DFT (LDA) predicts that ZrSnS4 (P-3m1) (remark: doubtful: it includes the strain energy of another functional's geometry) has an enthalpy of formation of -1.09 eV per atom. DFT (PBE) predicts that Mg5S2Se2Te (I-4m2) has a volume of 26.6 A^3/atom. optB88-vdW gives PtPdTeSe3 (Pc) (+2% biaxial strain in the (001) plane) (remark: doubtful: it relaxed to a cell whose proportions differ from the given one's by over 8%) an elastic strain energy of 5.399 meV per atom and a mean in-plane normal stress in the tension-positive convention of 1.723 GPa. DFT (r2SCAN) gives Fe3Co (P4/mmm, No. 123) a near-Fermi-level density of states (DOS, window half-width ≈ 0.2 eV) of 0.336 states/eV per atom, an average band velocity magnitude at EF of 5.862 10⁵ m/s, a spin polarization P close to the Fermi level of -20.86 % and a maximum site-projected spin moment of 2.749 μ_B. HSE06@PBE predicts that HfSn3O8 (C2/m, No. 12) has a theoretical direct band gap of 3.707 eV. PET-OMat-S (machine-learned potential) predicts that W2Ti2Si3Ge (Pmm2, No. 25) (-1% (010) biaxial strain) has an elastic strain energy of 2.019 meV per atom and a mean in-plane normal stress in the tension-positive convention of -2.320 GPa. GFN1-xTB (tight binding) gives Mo2SSe3 (P-3m1, No. 164) (remark: doubtful: it relaxed to a cell whose proportions differ from the given one's by over 8%) a volume of 19.7 A^3/atom. DFT (PBEsol) predicts that Bi2RuFeO6 (R3, No. 146) (-3% (11-20) biaxial strain) has a near-Fermi-level density of states (DOS, window half-width ≈ 0.2 eV) of 0.600 states/eV per atom, a maximum site-projected spin moment of 3.540 μ_B, an elastic strain energy of 8.094 meV per atom and a mean in-plane normal stress in the tension-positive convention of -3.604 GPa. DFT (PBE) predicts that Ba2SrPbO (P4/mmm, No. 123) has an a-axis length of 5.505 Å, a c lattice constant of 5.283 Å, a ρ of 6.071 g cm⁻³, an average nearest-neighbor distance of 2.921 Å, a shortest Pb–neighbor distance in the first coordination shell of 3.815 Å and a maximum first-shell Pb–neighbour separation r_max of 3.893 Å. DFT (r2SCAN) gives Co2PtPdSi2 (P-4m2) (+1.5% uniaxial strain along [001]) a near-Fermi-level density of states (DOS, window half-width ≈ 0.2 eV) of 0.486 states/eV per atom. optB88-vdW gives Ni3In2Bi2 (C2/m, No. 12) (+4.5% (100) biaxial strain) a volume of 21.6 A^3/atom. MACE-MPA-0 (machine-learned potential) predicts that a free-standing 2D crystal of TaWS4 (uniaxial strain of -1.5% in the sheet plane, transverse to the shortest primitive vector) has an elastic strain energy of 2.372 meV per atom and a uniaxial stress (tension positive) of -1.633 N/m.